Calculated properties

Q: What does detailed balance with unit sticking on r2SCAN+rVV10//rev-vdW-DF2 give for AlF3_ads on rhodium (211) (remark: the same calculation in rev-vdW-DF2 missed its lab check on binding energies; the slab's lower magnetic state isn't used)?
A: The log10(k_des/s⁻¹) at 200 °C is -7.1, the log10(k_des/s⁻¹) at 300 °C is -3.1 and the log10(k_des/s⁻¹) at 400 °C is -0.4.

Q: What does detailed balance with unit sticking on r2SCAN+rVV10//rev-vdW-DF2 give for SiH3Br adsorbed on the Si-terminated C54 TiSi2(111) surface (remark: the same calculation in rev-vdW-DF2 missed its lab check on binding energies; a pose with a barely broken bond is lower; some starts fell apart, so it may be short-lived)?
A: The log10(k_des/s⁻¹) at 200 °C is 12.4, the log10(k_des/s⁻¹) at 300 °C is 12.7 and the log10(k_des/s⁻¹) at 400 °C is 13.0.

Q: What does detailed balance with unit sticking on optB88-vdW//rev-vdW-DF2 give for cyclo[CH2CH2CH2CH2CH2] adsorbed on Ru(10-15) (remark: the same calculation in rev-vdW-DF2 missed its lab check on binding energies)?
A: The log10(k_des/s⁻¹) at 200 °C is 8.3, the log10(k_des/s⁻¹) at 300 °C is 9.8 and the log10(k_des/s⁻¹) at 400 °C is 10.7.

Q: What does detailed balance with unit sticking on RPBE//rev-vdW-DF2 give for Al(acac)I2 adsorbed on Al/Co-terminated CoAl(110) (acac: acetylacetonate) (remark: the same calculation in rev-vdW-DF2 missed its lab check on binding energies; an adsorbate has partly split; some starts fell apart, so it may be short-lived)?
A: The log10(k_des/s⁻¹) at 200 °C is 0.7, the log10(k_des/s⁻¹) at 300 °C is 3.7 and the log10(k_des/s⁻¹) at 400 °C is 5.7.

Q: What does detailed balance with unit sticking on RPBE//rev-vdW-DF2 give for AlH2Cp adsorbed on Al-terminated RuAl(100) (remark: the same calculation in rev-vdW-DF2 missed its lab check on binding energies)?
A: The log10(k_des/s⁻¹) at 200 °C is 2.0, the log10(k_des/s⁻¹) at 300 °C is 4.8 and the log10(k_des/s⁻¹) at 400 °C is 6.7.

Task: estimate the detailed balance with unit sticking on optB88-vdW//rev-vdW-DF2 result for HCOOH_ads on molybdenum (110) (remark: the same calculation in rev-vdW-DF2 missed its lab check on binding energies).
Answer: log10(k_des/s⁻¹) at 200 °C -0.2, log10(k_des/s⁻¹) at 300 °C 2.9 and log10(k_des/s⁻¹) at 400 °C 5.0

Q: What does detailed balance with unit sticking on rev-vdW-DF2 give for CF2CO adsorbed on Ir(211) (remark: this method missed its lab check on binding energies)?
A: The log10(k_des/s⁻¹) at 200 °C is -16.6, the log10(k_des/s⁻¹) at 300 °C is -10.4 and the log10(k_des/s⁻¹) at 400 °C is -6.0.

Q: What does detailed balance with unit sticking on r2SCAN+rVV10//rev-vdW-DF2 give for HN(CH3)2/MoSi2(10-11) (hexagonal phase, Si termination) (remark: the same calculation in rev-vdW-DF2 missed its lab check on binding energies)?
A: The log10(k_des/s⁻¹) at 200 °C is 3.4, the log10(k_des/s⁻¹) at 300 °C is 5.7 and the log10(k_des/s⁻¹) at 400 °C is 7.4.

Task: estimate the detailed balance with unit sticking on RPBE//rev-vdW-DF2 result for atomic I adsorbed on Sc/Si-terminated ScSi(010) (axes c < a < b) (remark: the same calculation in rev-vdW-DF2 missed its lab check on binding energies; the program warned about an electronic state).
Answer: log10(k_des/s⁻¹) at 200 °C -22.4, log10(k_des/s⁻¹) at 300 °C -16.1 and log10(k_des/s⁻¹) at 400 °C -11.7

Task: estimate the detailed balance with unit sticking on optB88-vdW//rev-vdW-DF2 result for NHNH_ads on copper (111) (remark: the same calculation in rev-vdW-DF2 missed its lab check on binding energies).
Answer: log10(k_des/s⁻¹) at 200 °C 7.7, log10(k_des/s⁻¹) at 300 °C 9.2 and log10(k_des/s⁻¹) at 400 °C 10.2

Task: estimate the detailed balance with unit sticking on r2SCAN+rVV10//rev-vdW-DF2 result for AlCl_ads on tungsten (110) (remark: the same calculation in rev-vdW-DF2 missed its lab check on binding energies).
Answer: log10(k_des/s⁻¹) at 200 °C -19.6, log10(k_des/s⁻¹) at 300 °C -13.5 and log10(k_des/s⁻¹) at 400 °C -9.3

Q: What does detailed balance with unit sticking on rev-vdW-DF2 give for TaF4 adsorbed on Si-terminated TaSi2(10-12) (remark: this method missed its lab check on binding energies)?
A: The log10(k_des/s⁻¹) at 200 °C is -6.7, the log10(k_des/s⁻¹) at 300 °C is -2.6 and the log10(k_des/s⁻¹) at 400 °C is 0.3.